Calculated properties

r2SCAN-D4//ωB97X-D3(BJ) gives gaseous MoOCl4 (name: tetrachlorooxomolybdenum) (remark: not checked against measurements) a VIE of 10.43 eV, an adiabatic ionization potential of 10.06 eV, an electron affinity (vertical) of 3.75 eV, an AEA of 4.06 eV and a vertical detachment energy (VDE) of the anion of 4.13 eV.
scalar-relativistic Hartree-Fock predicts that an isolated pair of neutral Se and W atoms (lowest electronic state found, relative to the separate atoms) (remark: not checked against measurements) has an interaction energy at a separation of 0.35 Å of 8624.0 eV, an interaction energy at a separation of 0.4 Å of 5875.5 eV, an interaction energy at a separation of 0.45 Å of 4140.9 eV, an interaction energy at a separation of 0.5 Å of 2978.0 eV, an interaction energy at a separation of 0.6 Å of 1559.0 eV and an interaction energy at a separation of 0.7 Å of 863.9 eV.
scalar-relativistic ωB97M-V predicts that an isolated pair of neutral La and Hf atoms (lowest electronic state found, relative to the separate atoms) (remark: not checked against measurements) has an interaction energy at a separation of 0.9 Å of 475.6 eV and an interaction energy at a separation of 1 Å of 300.7 eV.
HSE06 predicts that Mg diffusing interstitially in w-AlN (path: the lowest for long-range travel within one plane, charge +2) (remark: a rival form or path lies close; not checked against measurements) has a migration volume ΔV_m = ∂E_m/∂P of 1.3 Å³, a strain derivative of the migration barrier for biaxial strain in the (001) plane (tensile positive) of -36 meV/%, a minimum strain derivative of the migration barrier over orientations, uniaxial stress along [100] (tensile strain positive) of -48 meV/% and an upper limit over orientations of the slope of hopping barrier versus tensile strain, uniaxial loading along [100] of 18 meV/%.
r2SCAN-D4/SMD//B3LYP-D4 predicts that the Si–O bond-breaking reaction in the etching of SiGe oxide by aqueous HF with H₃O⁺, modeled by the Si(OH)₃-OGe(OH)₃ cluster (3 extra explicit H2O, [preassociated etchant] = 1 M, associative mechanism) (remark: this method missed its lab check) has an overall free-energy barrier ΔG‡ (25 °C, largest climb from the reactants or any earlier minimum) of 50.1 kJ/mol and a decadic logarithm of the Eyring–Polanyi rate per bond in s⁻¹ at 25 °C with the pre-formed etchant complex at 1 mol dm⁻³ of 4.0.
ωB97M(2)//PBE0-D3(BJ) predicts that the gas-phase reaction WF6(NCMe) → WF6 + MeCN (NCMe: acetonitrile) (remark: this method missed its lab check; a ligand is only loosely held) has a bond dissociation enthalpy at 298 K of 4.8 kJ/mol.
scalar-relativistic ωB97M-V gives a free pair of neutral technetium and iodine atoms (lowest-lying state found, central collision (b = 0), energy in the centre-of-mass frame) (remark: not checked against measurements) a r_min at 1000 eV of 0.712 Å and a r_min at 3000 eV of 0.512 Å.
r2SCAN+rVV10//rev-vdW-DF2 gives H₂ on acac-precovered Rh(111) (1.3 acac/nm²) (1.57 nm² cell, acac: acetylacetonate) (remark: the same calculation in rev-vdW-DF2 missed its lab check on clean surfaces; it may split as it lands; the slab's lower magnetic state isn't used; the clean surface's cell may differ in width) an adsorption energy difference from the bare surface (positive if weaker) of 0.01 eV.